Q: What does PBEsol give for a Co3Pt4Ni2(001) slab (C2/m, #12) (15.0 Å slab)?
A: The vacuum work function is 4.7 eV.

Task: estimate the PBEsol result for a SrPdP(100) slab (I41md, #109) (8.4 Å slab).
Answer: vacuum work function 3.2 eV

Task: estimate the HSE06 result for a (11-20) slab of BaYZn2Ge2 (slab thickness of about 8 Å, surface indexed in the ordered cell).
Answer: vacuum work function 3.3 eV

Task: estimate the r2SCAN result for a Sc3Si(110) slab (Pnma, #62) (8.2 Å slab).
Answer: vacuum work function 3.3 eV

Task: estimate the N12 result for the (001) surface of Y6Rh5Ga (Immm) (7.2 Å film).
Answer: vacuum work function 3.2 eV

Q: What does r2SCAN give for a Ba4Bi2O(100) slab (I4mm, #107) (7.8 Å slab)?
A: The vacuum work function is 2.7 eV.

Q: What does HSE06 give for a W6Ag(11-20) slab (R-3, #148) (11.9 Å slab)?
A: The vacuum work function is 4.4 eV.

Q: What does r2SCAN give for the (100) surface of K2CuNbSe4 (Fddd) (7.1 Å film) (remark: doubtful: a missing or small moment may come from starting with too little spin, or none)?
A: The vacuum work function is 3.8 eV.

Q: What does r2SCAN give for the (11-20) surface of Ge6SiC (R3m) (5.7 Å film)?
A: The vacuum work function is 4.8 eV.

Task: estimate the PBEsol result for a Ti2VO6(100) slab (Pnnm, #58) (7.0 Å slab).
Answer: vacuum work function 5.1 eV

Q: What does r²SCAN+SOC give for a Nb3WMo2(001) slab (Imma, #74) (20.3 Å slab)?
A: The vacuum work function is 4.6 eV.

Task: estimate the vdW-DF3-opt2 result for a LaPtGeSi(110) slab (P21/m, #11) (9.0 Å slab).
Answer: vacuum work function 3.8 eV

Task: estimate the HSE06 result for a Sc3RhGaAl2Sn2(010) slab (Amm2, #38) (17.9 Å slab).
Answer: vacuum work function 3.9 eV

Task: estimate the r²SCAN+D3(BJ) result for a 2D sheet of TaGeTe4 (Cmc21, #36) (2L).
Answer: vacuum work function 4.6 eV

Task: estimate the PBEsol result for an Y3Te2Se(110) slab (I4/mmm, #139) (11.8 Å slab).
Answer: vacuum work function 3.1 eV

Task: estimate the r2SCAN result for a CaPtGe(001) slab (P21/c, #14) (10.5 Å slab).
Answer: vacuum work function 3.8 eV

Task: estimate the rVV10 result for a sheet of Cu2Sb2S5 (C2/m) (2 layers).
Answer: vacuum work function 6.0 eV

Q: What does PBEsol give for a Ti3GaC(100) slab (P4/mbm, #127) (11.6 Å slab)?
A: The vacuum work function is 2.6 eV.

Q: What does HSE06 give for a Hf4Ru5Sn(101) slab (P4/mmm, #123) (9.5 Å slab)?
A: The vacuum work function is 3.5 eV.

Task: estimate the HSE06 result for a ZrCu2In(110) slab (Fm-3m, #225) (9.0 Å slab).
Answer: vacuum work function 4.5 eV

Task: estimate the r2SCAN result for the (110) surface of MnRhNiAl (F-43m) (8.3 Å film).
Answer: vacuum work function 4.7 eV

Q: What does optB88-vdW give for a (110) film of TaRh2Al (about 10 Å thick, with Sn for the outermost Al)?
A: The vacuum work function is 4.7 eV.

Task: estimate the LDA result for a Mg3Au2In(110) slab (P4/mmm, #123) (9.4 Å slab).
Answer: vacuum work function 3.9 eV

Task: estimate the PBEsol result for the (11-20) surface of CoPdNi2 (P3m1) (6.4 Å film).
Answer: vacuum work function 4.7 eV